{"compound": "SiO2 on Si(001)", "system": "O vacancy (charge 0; 0.3 Å into the Si from the interface; nearest its centre are Si at 1.3 Å, Si at 1.4 Å and O at 2.1 Å) in a stack", "method": "PBEsol on HSE06 geometries", "remark": "atoms' shifts narrowly missed their lab check; one small model of the interface", "defect-induced initial-state Si 2p core-level shift for one atom 1.3 Å from the defect center [eV]": -0.20, "defect-induced initial-state Si 2p core-level shift for one atom 1.4 Å from the defect center [eV]": -0.17, "defect-induced initial-state O 1s core-level shift for one atom 2.1 Å from the defect center [eV]": 0.05, "defect-induced initial-state O 1s core-level shift for one atom 2.5 Å from the defect center [eV]": 0.00, "defect-induced initial-state Si 2p binding-energy shift averaged over 2 atoms 3.1 Å from the defect center [eV]": 0.10, "defect-induced initial-state Si 2p core-level shift for one atom 3.2 Å from the defect center [eV]": -0.01}
{"compound": "AlN", "space_group": "P63mc", "system": "WZ structure, constant hydrostatic P = 4 GPa, tension ∥ [0001], other σij relaxed, σ and ε referenced to the hydrostatic state at P", "method": "r²SCAN", "smallest Christoffel matrix eigenvalue ρv² over all directions at 15% tensile strain [GPa]": 60.6}